Computed values

PBEsol gives monoclinic Fe3Pd4Ni (space group No. 12) a near-Fermi-level density of states (DOS, window half-width ≈ 0.4 eV) of 0.857 states/eV per atom, a near-EF spin polarization of -57.57 % and a maximum local spin moment of 3.166 Bohr magnetons.
r²SCAN+SOC gives a neutral Sr-on-Pd antisite (SrPd) (7-fold site) in monoclinic Sr3Pd8Au (space group No. 12) (36-atom cell) a near-Fermi-level density of states (DOS, window half-width ≈ 0.4 eV) of 0.459 states/eV per atom.
r2SCAN predicts that a neutral Ta vacancy (Vac_{Ta}) (site 4 of 4) in triclinic Ta7VC8 (space group No. 2) (32-atom cell) has a near-Fermi-level density of states (DOS, window half-width ≈ 0.4 eV) of 0.316 states/eV per atom.
vdW-DF2 gives Ni-site Fe (FeNi) (site 2 of 7) in monoclinic PtNi7Ge5Si3 (space group No. 6) (1 in 14) a near-Fermi-level density of states (DOS, window half-width ≈ 0.4 eV) of 0.334 states/eV per atom.
HSE06 predicts that Fe-site Mn (MnFe) (site 2 of 4) in hexagonal Fe7Co (space group No. 187) (14.3% Mn) (remark: doubtful: the cells may be in different spin or electronic states, so their differences needn't come from the stated change) has a near-Fermi-level density of states (DOS, window half-width ≈ 0.4 eV) of 0.790 states/eV per atom.
LDA gives tetragonal Pd7SnP2Te2 (space group No. 139) a near-Fermi-level density of states (DOS, window half-width ≈ 0.4 eV) of 0.397 states/eV per atom.
MS-PBEl predicts that TiPtAl5 (space group P4/mmm) has a near-Fermi-level density of states (DOS, window half-width ≈ 0.4 eV) of 0.462 states/eV per atom.
r2SCAN predicts that Ni-site Mn (MnNi) (next to 3 Ni, 6 Ru and 5 Si) in trigonal RuNiSi (space group No. 156) (1 in 12) has a near-Fermi-level density of states (DOS, window half-width ≈ 0.4 eV) of 0.540 states/eV per atom, a near-EF spin polarization of 0.21 %, a net spin magnetization integrated over the cell of 3.109 Bohr magnetons and a maximum local spin moment of 3.269 Bohr magnetons.
PBEsol predicts that Pt-site Ag (AgPt) in tetragonal BaTiPt (space group No. 129) (1 in 8) has a near-Fermi-level density of states (DOS, window half-width ≈ 0.4 eV) of 1.098 states/eV per atom.
PBEsol gives a neutral In vacancy (VIn) (next to 1 As and 3 Sb) in rhombohedral In4NAs2Sb (space group No. 160) (32-atom cell) a near-Fermi-level density of states (DOS, window half-width ≈ 0.4 eV) of 0.268 states/eV per atom.
TM predicts that a neutral Ti-on-Sb antisite (TiSb) in hexagonal Hf3Ti7Ga3Sb3 (space group No. 189) (32-atom cell) has a near-Fermi-level density of states (DOS, window half-width ≈ 0.4 eV) of 0.823 states/eV per atom.
OFR2 gives a neutral Nd vacancy in NdH3O3 (space group P63/m) (28-atom cell) a near-Fermi-level density of states (DOS, window half-width ≈ 0.4 eV) of 0.435 states/eV per atom, a near-EF spin polarization of 81.09 %, a net spin magnetization integrated over the cell of 6 Bohr magnetons and a maximum local spin moment of 1.924 Bohr magnetons.